Simulation summary

| formula | space group | system | method | theoretical Eg [eV] |
|---|---|---|---|---|
| Mg4In3Ga2 | C2/m | (110) surface, 8.0 Å film | HSE06 hybrid DFT | 0.00 |